| compound | space group | case | functional | result |
|---|---|---|---|---|
| ZnSiPAs(112̄0) surface | R3m, #160 | 5.7 Å thick | LDA | average distance from each atom to its closest neighbor 2.247 Å; extent of the slab's atomic coordinates along the surface normal 4.394 Å; shortest nearest-neighbor distance 2.154 Å |
| Cs2KRbS6 | Cm | - | PBEsol | longitudinal sound velocity vl (polycrystalline) 2.918 km/s; transverse elastic wave velocity in the polycrystal 1.626 km/s; elastic-constant Debye temperature TD 173.0 K |